{"compound": "gas-phase oxidative-addition pathway from PtCl2(CO)2 + Cl2 to PtCl4(CO)2", "method": "ωB97X-D3(BJ)", "Hirshfeld charge on the Pt in the first reactant [e]": 0.33, "Cl-Cl distance (reacting bond in the second reactant) [Å]": 1.98, "Cl-Cl Mayer bond order (reacting bond in the second reactant)": 1.10, "Hirshfeld charge on the Cl at the reaction site in the second reactant [e]": 0}